DFT results

rev-vdW-DF2 gives a sheet of HfPt2S2Se4 (C2/m) (1L nanosheet) an E_f of -0.70 eV/atom.